First-principles data

compound  space group  case  theory  result
hexagonal Lu$_{2}$CN$_{2}$O$_{2}$  P6$_{3}$/mmc  in the unit cell of In$_{2}$CN$_{2}$O$_{2}$  DFT-r2SCAN  elastic stiffness coefficient c$_{13}$ 120.3 GPa; elastic stiffness coefficient c$_{33}$ 297.0 GPa; elastic stiffness coefficient c$_{44}$ 9.10 GPa; Poisson's ratio ν$_{H}$ in the Hill approximation 0.415
hexagonal lithium strontium silver phosphide (LiSr$_{2}$AgP$_{2}$)  P$\bar{6}$m2  -  DFT-PBEsol  elastic stiffness coefficient c$_{13}$ 28.37 GPa; elastic stiffness coefficient c$_{33}$ 76.73 GPa; elastic stiffness coefficient c$_{44}$ 37.05 GPa; Poisson's ratio ν$_{H}$ in the Hill approximation 0.214; longitudinal wave speed c$_{L}$ in a polycrystal 4.978 km/s; transverse acoustic velocity v$_{T}$ in polycrystalline form 3.002 km/s
trigonal gold tin antimonide (AuSnSb)  P3m1  -  DFT-PBEsol  elastic stiffness coefficient c$_{13}$ 59.87 GPa; elastic stiffness coefficient c$_{33}$ 92.31 GPa; elastic stiffness coefficient c$_{44}$ 37.27 GPa; Poisson's ratio ν$_{H}$ in the Hill approximation 0.372; longitudinal wave speed c$_{L}$ in a polycrystal 3.011 km/s; transverse acoustic velocity v$_{T}$ in polycrystalline form 1.360 km/s
tetragonal beryllium copper iodide (BeCu$_{2}$I$_{4}$)  I$\bar{4}$2m  -  DFT-r2SCAN  elastic stiffness coefficient c$_{13}$ 23.69 GPa; elastic stiffness coefficient c$_{33}$ 42.47 GPa; elastic stiffness coefficient c$_{44}$ 22.05 GPa; Poisson's ratio ν$_{H}$ in the Hill approximation 0.272; longitudinal wave speed c$_{L}$ in a polycrystal 3.014 km/s; transverse acoustic velocity v$_{T}$ in polycrystalline form 1.688 km/s